PBEsol run on wurtzite ZnO (P63mc), Ge on Zn's site, charge +2 finished: on-site force constant of Ge (softest direction) = 29.8 eV/Å², on-site force constant of Ge (intermediate direction) = 31.4 eV/Å², on-site force constant of Ge (stiffest direction) = 31.4 eV/Å²
r2SCAN run on β-SiC, Ge_Si, uncharged finished: on-site force constant of Ge (in any direction) = 25.4 eV/Å²
r2SCAN run on zinc-blende AlP (F-43m), Ge_P, net charge -1 e finished: on-site force constant of Ge (in any direction) = 12.9 eV/Å²
r2SCAN run on diamond cubic Si, Ge_Si, uncharged finished: on-site force constant of Ge (in any direction) = 13.2 eV/Å²